Calculated properties

Within transition-state theory on rev-vdW-DF2//r2SCAN+rVV10, the reaction aniline → NHPh* + H* (by N-H scission, opening one of the surface's Si-O bonds) on dried amorphous SiO2, with strained, exposed Si and 1.4 free OH per nm² (1.45 nm² cell, gas at 10 Pa) (remark: this method missed its lab check on sticking probabilities; one patch of a glass that a learned potential made; the slab has a lower form) is found to have a Arrhenius activation energy of the reaction from the adsorbed state (250 °C) of 0.53 eV, a log10 of the rate constant of the reaction from the adsorbed state in s⁻¹ (250 °C) of 8.0, a log10 of the reverse rate constant in s⁻¹ (250 °C) of 5.3 and a log10 of the forward rate per site in s⁻¹, ignoring the reverse reaction (250 °C) of 4.4.